Calculated properties

IrNi2Si4 (R-3m) was studied in DFT-r2SCAN, where its elastic constant C33 equals 381.7 GPa, its elastic constant C44 equals 103.2 GPa, its Poisson's ratio (Hill average) equals 0.315, its longitudinal speed of sound in a polycrystal equals 6.108 km/s, its transverse speed of sound in a polycrystal equals 3.178 km/s and its elastic Debye temperature equals 444.8 K.
ZnAl4As4Te (R3m) (with the lattice vectors of ZnAl4As4Se) was studied in DFT-HSE06, where its elastic constant C33 equals 152.2 GPa, its elastic constant C44 equals 34.47 GPa, its Poisson's ratio (Hill average) equals 0.294, its longitudinal speed of sound in a polycrystal equals 5.595 km/s, its transverse speed of sound in a polycrystal equals 3.023 km/s and its elastic Debye temperature equals 353.3 K.
YZrTaO6 (P-31c) was studied in DFT-PBEsol, where its elastic constant C33 equals 165.5 GPa, its elastic constant C44 equals 79.68 GPa, its Poisson's ratio (Hill average) equals 0.296, its longitudinal speed of sound in a polycrystal equals 6.314 km/s, its transverse speed of sound in a polycrystal equals 3.399 km/s and its elastic Debye temperature equals 479.3 K.
Zr3Au2 (I4/mmm) was studied in DFT-r2SCAN, where its elastic constant C33 equals 156.5 GPa, its elastic constant C44 equals 72.44 GPa, its Poisson's ratio (Hill average) equals 0.309, its longitudinal speed of sound in a polycrystal equals 4.175 km/s, its transverse speed of sound in a polycrystal equals 2.193 km/s and its elastic Debye temperature equals 266.3 K.
Within DFT-PBEsol, Sc2PAs (R-3m) is found to have an elastic constant C33 of 157.2 GPa, an elastic constant C44 of 78.62 GPa, a Poisson's ratio (Hill average) of 0.244, a longitudinal speed of sound in a polycrystal of 6.462 km/s, a transverse speed of sound in a polycrystal of 3.758 km/s and an elastic Debye temperature of 465.4 K.
Within DFT-r2SCAN, AgInSTe (R3m) is found to have an elastic constant C33 of 71.14 GPa, an elastic constant C44 of 9.79 GPa, a Poisson's ratio (Hill average) of 0.416, a longitudinal speed of sound in a polycrystal of 3.338 km/s, a transverse speed of sound in a polycrystal of 1.267 km/s and an elastic Debye temperature of 138.6 K.
SnTe2 (I4/mcm) (on the lattice of PbTe2) was studied in DFT-PBEsol, where its elastic constant C33 equals 42.16 GPa, its elastic constant C44 equals 16.51 GPa and its Poisson's ratio (Hill average) equals 0.339.
Within DFT-PBEsol, Ag2Cu2TiS4 (I-42m) is found to have an elastic constant C33 of 108.0 GPa, an elastic constant C44 of 21.16 GPa, a Poisson's ratio (Hill average) of 0.340, a longitudinal speed of sound in a polycrystal of 4.669 km/s, a transverse speed of sound in a polycrystal of 2.298 km/s and an elastic Debye temperature of 287.9 K.